[r²SCAN+U] AlVO3 in R3c, no. 161: ρ_calc = 4.48 g/cm³, energy relative to competing phases = 42 meV/atom
[DFT-r2SCAN] BaGdO3 in R-3c, no. 167: mean atomic volume = 17 Å³/atom